N vacancy near the interface of SiO2 on Si3N4 (model 2), z = 4.9 Å into a-Si3N4 (z = 0 at interface 2), bonding neighbors: 3 Si
functional: r2SCAN
remark: one site in one model; the same calculation in HSE06 missed its lab check
(+1/-1) charge transition level above the a-Si3N4 VBM: 1.71 eV